HfV3O8 (space group P2/m); SCAN (remark: doubtful: it includes the strain energy of another functional's geometry); ΔH_f: -2.93 eV per atom
Co4NiSi10 (space group Immm); DFT (PBEsol); ΔH_f: -0.56 eV per atom
TiPtTe4 (space group P2/m); r2SCAN+rVV10 (remark: doubtful: it includes the strain energy of another functional's geometry); ΔH_f: -0.52 eV per atom
Al2Se2Te (space group R-3m); PBE+D3(BJ); ΔH_f: -0.63 eV per atom